DFT results

compound & space group & method & compression modulus [GPa] & lab value \\
\hline
Cd2OSe & I-42d & r2SCAN & 75 & - \\
Mg₂In₂Se₅ & #164 & r2SCAN & 27 & - \\
ZnNb₃S₆ & #182 & r2SCAN & 83 & - \\
LaPdSn & #189 & r2SCAN & 88 & - \\
K2ZrSi3O9 & P63/m & r2SCAN & 69 & - \\
NiHfF₆ & #148 & r²SCAN+U & 15 & - \\
FeCrTeO₆ & #113 & r2SCAN & 211 & - \\
alpha-CdIn₂Se₄ & - & r²SCAN+rVV10 & 37 & - \\
LiSc₃Cu₈ & #160 & r2SCAN & 109 & - \\
YZr2Ru3 & P-3m1 & r2SCAN & 166 & - \\
Sc₂Cu₁₇ & #194 & r2SCAN & 141 & - \\
perovskite NaMoO₃ & - & r2SCAN & 214 & - \\
ZnGa₅O₈ & #216 & r2SCAN & 189 & - \\
Ti₃PtN & #63 & r2SCAN & 204 & - \\
Ti₂ZnIn & #123 & PBEsol & 116 & - \\
ZnGa₂O₄ & #74 & r²SCAN+U & 205 & ZnGa2O4 (spinel, Fd-3m): bulk modulus 233 GPa \\